BBrMg2N2 (C2/c, no. 15) was studied in PBEsol (remark: without LO-TO splitting), where its maximum zone-center phonon frequency (no LO-TO splitting) equals 1731 1/cm.
Within PBEsol, AuIr3 (R-3m, no. 166) (+1% equibiaxial strain in (0001)) (remark: without LO-TO splitting) is found to have a maximum zone-center phonon frequency (no LO-TO splitting) of 205 1/cm.
Within SevenNet-0 (machine-learned potential), Ge2MoSi2W (Cm, no. 8) (remark: without LO-TO splitting) is found to have a maximum zone-center phonon frequency (no LO-TO splitting) of 313 1/cm.
Within r2SCAN, Li2MgI4 (C2/m) (remark: without LO-TO splitting) is found to have a maximum zone-center phonon frequency (no LO-TO splitting) of 319 1/cm.
Within r2SCAN, ZrSi4C5 (I-4) (on the lattice of TiSi4C5) (remark: without LO-TO splitting) is found to have a maximum zone-center phonon frequency (no LO-TO splitting) of 859 1/cm.
RbKCl2 (Fm-3m) was studied in revPBE0 (remark: without LO-TO splitting), where its maximum zone-center phonon frequency (no LO-TO splitting) equals 116 1/cm.
Within PBEsol, Ag2CdGeS3Se (Cm, no. 8) (remark: without LO-TO splitting) is found to have a maximum zone-center phonon frequency (no LO-TO splitting) of 360 1/cm.
Within HSE12, TiNbZn2 (P4/mmm) (-1% uniaxial strain along [100]) (remark: without LO-TO splitting) is found to have a maximum zone-center phonon frequency (no LO-TO splitting) of 295 1/cm.
Bi2K2MgSr (P-4m2, no. 115) was studied in HSE06 (remark: without LO-TO splitting), where its maximum zone-center phonon frequency (no LO-TO splitting) equals 182 1/cm.
Within r2SCAN, LuNi2Si2 (I4/mmm, no. 139) (remark: without LO-TO splitting) is found to have a maximum zone-center phonon frequency (no LO-TO splitting) of 427 1/cm.
Within PBEsol, InSTl (Cmcm, no. 63) (-1.6% equibiaxial strain in (001)) (remark: without LO-TO splitting) is found to have a maximum zone-center phonon frequency (no LO-TO splitting) of 210 1/cm.
LaCuS2 (P3m1) was studied in r2SCAN (remark: without LO-TO splitting), where its maximum zone-center phonon frequency (no LO-TO splitting) equals 321 1/cm.